DFT results

1. BaGaAsO (P63mc), holes: HSE06+SOC peak τ-scaled power factor σS²/τ at 300 K 6.9 ×10¹⁰ W/(m K² s), peak τ-scaled power factor σS²/τ at 600 K 21 ×10¹⁰ W/(m K² s), peak τ-scaled power factor σS²/τ at 900 K 37 ×10¹⁰ W/(m K² s)
2. hexagonal BaYZn3GaO7 (No. 186), hole-type charge carriers: HSE06+SOC peak τ-scaled power factor σS²/τ at 300 K 23 ×10¹⁰ W/(m K² s), peak τ-scaled power factor σS²/τ at 600 K 39 ×10¹⁰ W/(m K² s), peak τ-scaled power factor σS²/τ at 900 K 46 ×10¹⁰ W/(m K² s)
3. NaCl-type terbium nitride, hole-type charge carriers: r2SCAN+SOC (remark: The undoped crystal's own electrons and holes change the coefficient by 10 μV/K or more up to 10¹⁹ per cm³ at 600 K and up to 10²⁰ at 900 K, and the second set's often at heavier doping and lower temperature too. Those values, of which some even have their sign reversed, hang on the gap, and on giving electrons and holes the same relaxation time. r2SCAN usually makes a gap too narrow. In the DFT code and without spin-orbit coupling, HSE06 gives these bands a gap of 0.79 eV) (S²σ/τ)_max at T = 300 K subject to abs(S) ≥ 100 μV/K 8.7 ×10¹⁰ W/(m K² s)
4. trigonal ZrSeS (No. 156), conduction electrons: r2SCAN+SOC (remark: The undoped crystal's own electrons and holes change the coefficient by 10 μV/K or more up to 10¹⁹ per cm³ at 900 K, and the second set's often at heavier doping and lower temperature too. Those values hang on the gap, and on giving electrons and holes the same relaxation time. r2SCAN usually makes a gap too narrow. HSE06 gives these bands a gap of 1.19 eV) peak τ-scaled power factor σS²/τ at 300 K 23 ×10¹⁰ W/(m K² s), peak τ-scaled power factor σS²/τ at 600 K 67 ×10¹⁰ W/(m K² s), peak τ-scaled power factor σS²/τ at 900 K 110 ×10¹⁰ W/(m K² s)
5. tetragonal WSi2 (I4/mmm), holes: HSE06+SOC peak τ-scaled power factor σS²/τ at 300 K 0.0052 ×10¹⁰ W/(m K² s), peak τ-scaled power factor σS²/τ at 600 K 0.19 ×10¹⁰ W/(m K² s), peak τ-scaled power factor σS²/τ at 900 K 0.95 ×10¹⁰ W/(m K² s)
6. tetragonal AgBiMo4O14 (No. 79), hole-type charge carriers: HSE06+SOC (remark: The holes are so heavy that they may hop rather than move in bands, which the calculation assumes) peak τ-scaled power factor σS²/τ at 300 K 0.75 ×10¹⁰ W/(m K² s), peak τ-scaled power factor σS²/τ at 600 K 0.44 ×10¹⁰ W/(m K² s), peak τ-scaled power factor σS²/τ at 900 K 0.44 ×10¹⁰ W/(m K² s)
7. monoclinic RuPS (No. 14), hole-type charge carriers: r2SCAN+SOC (remark: The undoped crystal's own electrons and holes change the coefficient by 10 μV/K or more up to 10¹⁸ per cm³ at 600 K and up to 10¹⁹ at 900 K, and the second set's often at heavier doping and lower temperature too. Those values hang on the gap, and on giving electrons and holes the same relaxation time. r2SCAN usually makes a gap too narrow. HSE06 gives these bands a gap of 1.23 eV) (S²σ/τ)_max at T = 300 K subject to abs(S) ≥ 100 μV/K 9.1 ×10¹⁰ W/(m K² s)
8. tetragonal Y2Hf2O5Se2 (No. 139), conduction electrons: r2SCAN+SOC peak τ-scaled power factor σS²/τ at 300 K 12 ×10¹⁰ W/(m K² s), peak τ-scaled power factor σS²/τ at 600 K 27 ×10¹⁰ W/(m K² s), peak τ-scaled power factor σS²/τ at 900 K 39 ×10¹⁰ W/(m K² s)
9. monoclinic SrCa5O6 (No. 12), hole-type charge carriers: HSE06+SOC peak τ-scaled power factor σS²/τ at 300 K 20 ×10¹⁰ W/(m K² s), peak τ-scaled power factor σS²/τ at 600 K 56 ×10¹⁰ W/(m K² s), peak τ-scaled power factor σS²/τ at 900 K 79 ×10¹⁰ W/(m K² s)
10. orthorhombic Ca2BN2F (No. 62), conduction electrons: HSE06+SOC peak τ-scaled power factor σS²/τ at 300 K 8.8 ×10¹⁰ W/(m K² s), peak τ-scaled power factor σS²/τ at 600 K 28 ×10¹⁰ W/(m K² s), peak τ-scaled power factor σS²/τ at 900 K 46 ×10¹⁰ W/(m K² s)
11. monoclinic Hf2TiPd4As4 (No. 6), conduction electrons: r2SCAN+SOC (remark: The undoped crystal's own electrons and holes change the coefficient by 10 μV/K or more up to 10²⁰ per cm³ at 300 K, up to 10²¹ at 600 K and up to 10²¹ at 900 K, and the second set's often at heavier doping and lower temperature too. Those values, of which some even have their sign reversed, hang on the overlap, and on giving electrons and holes the same relaxation time. r2SCAN can close a real gap. HSE06 gives these bands no gap) peak τ-scaled power factor σS²/τ at 300 K 3.1 ×10¹⁰ W/(m K² s), peak τ-scaled power factor σS²/τ at 600 K 4.8 ×10¹⁰ W/(m K² s), peak τ-scaled power factor σS²/τ at 900 K 2.2 ×10¹⁰ W/(m K² s)
12. trigonal Ca3ZnGe5O14 (No. 150), hole-type charge carriers: r2SCAN+SOC (remark: The holes are so heavy that they may hop rather than move in bands, which the calculation assumes) peak τ-scaled power factor σS²/τ at 300 K 15 ×10¹⁰ W/(m K² s), peak τ-scaled power factor σS²/τ at 600 K 17 ×10¹⁰ W/(m K² s), peak τ-scaled power factor σS²/τ at 900 K 15 ×10¹⁰ W/(m K² s)
13. monoclinic Ag2SiTe3 (No. 9), hole-type charge carriers: r2SCAN+SOC (remark: The undoped crystal's own electrons and holes change the coefficient by 10 μV/K or more up to 10¹⁸ per cm³ at 600 K and up to 10¹⁹ at 900 K, and the second set's often at heavier doping and lower temperature too. Those values hang on the gap, and on giving electrons and holes the same relaxation time. r2SCAN usually makes a gap too narrow. HSE06 gives these bands a gap of 0.94 eV) (S²σ/τ)_max at T = 300 K subject to abs(S) ≥ 100 μV/K 7.5 ×10¹⁰ W/(m K² s)
14. BaCuAs (P-6m2), holes: HSE06+SOC peak τ-scaled power factor σS²/τ at 300 K 4.6 ×10¹⁰ W/(m K² s), peak τ-scaled power factor σS²/τ at 600 K 16 ×10¹⁰ W/(m K² s), peak τ-scaled power factor σS²/τ at 900 K 31 ×10¹⁰ W/(m K² s)
15. orthorhombic BaLaAlO4 (No. 19), hole-type charge carriers: r2SCAN+SOC peak τ-scaled power factor σS²/τ at 300 K 15 ×10¹⁰ W/(m K² s), peak τ-scaled power factor σS²/τ at 600 K 21 ×10¹⁰ W/(m K² s), peak τ-scaled power factor σS²/τ at 900 K 22 ×10¹⁰ W/(m K² s)
16. cubic MgSc2O4 (No. 227), conduction electrons: HSE06+SOC peak τ-scaled power factor σS²/τ at 300 K 7.8 ×10¹⁰ W/(m K² s), peak τ-scaled power factor σS²/τ at 600 K 22 ×10¹⁰ W/(m K² s), peak τ-scaled power factor σS²/τ at 900 K 40 ×10¹⁰ W/(m K² s)